DFT results

r2SCAN with HSE06's shift gives (Ta2O5)0.639(HfO2)0.213(TiO2)0.148 glass (remark: a learned potential made the glass) a calculated Tauc optical gap of 4.62 eV and a refractive index at a wavelength of 633 nm of 2.098.
r2SCAN with HSE06's shift predicts that (SiO2)0.734(B2O3)0.096(MgO)0.136(Al2O3)0.034 glass (remark: a learned potential made the glass) has a calculated Tauc optical gap of 7.04 eV and a refractive index at a wavelength of 633 nm of 1.517.
r²SCAN gives amorphous Hf50Ba24Si18La8 oxynitride with 42% N (remark: a learned potential made the glass) a static relative permittivity of 16.7.
r2SCAN+rVV10 gives Ge19Te5Se76 glass (at.%) (remark: a learned potential made the glass) a mass density (ρ) of 4.251 g/cm^3, an elastic modulus of 13.2 GPa, an average CN of 2.39, an average bond length of 2.392 Å and a formation energy per atom (E_form) of -0.0858 eV/atom.